DFT results

compound, symmetry, case, functional, remark, energy of formation [eV]
Nb₂S₇TeW₂, P1, "Vac(Nb)⁰ center (4-fold site), supercell size: 24 atoms, reference: pure elements", optB86b-vdW, doubtful: it includes the strain energy of another functional's geometry, 4.38
Ag₄Ca₃Mg₇, C2/m, "Vac(Ca)⁰ center (14-fold site), supercell size: 42 atoms, reference: pure elements", r2SCAN+SOC, doubtful: it includes the strain energy of another functional's geometry, 1.94
MoZn₄Zr, F4̄3m, "Zn(Zr)⁰ center, supercell size: 24 atoms, reference: pure elements", r2SCAN+SOC, -, 2.93
Ge₂SbSe₃Y₆, P1̄, "Sb(Se)⁰ center (site 1 of 2), supercell size: 36 atoms, reference: pure elements", PBEsol, -, 1.78
AgIn₂, Fm3̄m, "Vac(In)⁰ center, 24-atom cell, In-rich growth conditions", PET-OMAD-S (machine-learned potential), -, 1.12
Ba₈Pt₄Sr, P1̄, "Cᵢ⁰ center, supercell size: 26 atoms, reference: pure elements", MACE-MPA-0 (machine-learned potential), -, 2.05
AsS₂Sc₄Si, P2/m, "As(S)⁰ center (site 2 of 2), supercell size: 32 atoms, reference: pure elements", HSE06, doubtful: it includes the strain energy of another functional's geometry, 0.94
As₂BGa, P3m1, "B(As)⁰ center (site 2 of 6), supercell size: 48 atoms, reference: pure elements", r2SCAN, -, 2.90
Sc3ZrO, Cm, "neutral Zr vacancy (13-fold site), 30-atom cell, from the pure elements", HSE06, doubtful: it includes the strain energy of another functional's geometry, 1.99
Sn₂Ta, P3₁12, "Oᵢ⁰ center, 27-atom cell, Ta-rich growth conditions", r2SCAN+D3(BJ)-ATM, doubtful: it includes the strain energy of another functional's geometry, -1.26
PbPdF4, I4/mcm, "neutral Pd vacancy, 24-atom cell, from the pure elements", PBEsol, -, 0.74
Ga₅N₂P₂Sb, Cm, "Ga(N)⁰ center (1-fold site), supercell size: 30 atoms, reference: pure elements", PBEsol, doubtful: a label or description may not fit the structure that was computed, 0.11
AgO₄SrV, P2₁/m, "Va(Sr)⁰ center, supercell size: 28 atoms, reference: pure elements", r2SCAN, doubtful: it includes the strain energy of another functional's geometry, 8.61
SrMg9Pd3, P-1, "neutral Pd vacancy (next to 8 Mg and 2 Pd), 26-atom cell, from the pure elements", PBEsol, -, 2.43
BaCaO₆Ta₂, P4/mmm, "Vac(Ta)⁰ center, supercell size: 40 atoms, reference: pure elements", PBEsol, -, -0.11
AsAuCa, P31m, "Vac(As)⁰ center (next to 3 Au and 6 Ca), supercell size: 27 atoms, reference: pure elements", r2SCAN, -, 2.54
MoNbS₈Ta₂, Pmm2, "Vac(S)⁰ center (next to 2 Nb and 1 Ta), supercell size: 24 atoms, reference: pure elements", r2SCAN+rVV10, -, 2.75
AlBrI₂, Cm, "Vac(Al)⁰ center, supercell size: 36 atoms, reference: pure elements", PET-OMat-S+D3(BJ) (machine-learned potential), -, 3.59
CdLiPSe₄, I4̄, "Cd(Li)⁰ center, supercell size: 35 atoms, reference: pure elements", r2SCAN+rVV10, doubtful: it includes the strain energy of another functional's geometry, 2.33
InMg₅, Cmmm, "In(Mg)⁰ center (site 3 of 3), 36-atom cell, In-rich growth conditions", SCAN, doubtful: it includes the strain energy of another functional's geometry, -0.61
Zr3TiN4, Cmmm, "neutral Ti vacancy, 32-atom cell, from the pure elements", LDA, doubtful: it includes the strain energy of another functional's geometry, 3.52
ordered Mg₀.₅Zn₀.₅Sc, P4/mmm, "Oᵢ⁰ center, supercell size: 32 atoms, reference: pure elements", GAM, doubtful: it includes the strain energy of another functional's geometry, -3.82
I₆MnRb₂, Fm3̄m, "Vac(I)⁰ center, supercell size: 36 atoms, reference: pure elements", PET-OMat-S (machine-learned potential), -, 0.10
CuFeCl3Br, P1, "neutral Cl vacancy (site 3 of 3), 24-atom cell, from the pure elements", r2SCAN, doubtful: it includes the strain energy of another functional's geometry, 2.26